Simulation summary

RPBE gives Pt diffusion along the coincidence interface of Cu(111) with Ta-terminated WC-type TaN(0001) (matched at 4:3 surface cells, rotated by 30°, TaN strained by -0.6% and -0.6%) (remark: the same calculation in r2SCAN missed its lab check; an idealized interface; may depend on the cell's width) a migration barrier of the pair of substitutional Pt and a vacancy on Cu sites (along [-101]) of 0.80 eV and a migration barrier of the pair of substitutional Pt and a vacancy on Cu sites (along [1-21]) of 0.80 eV.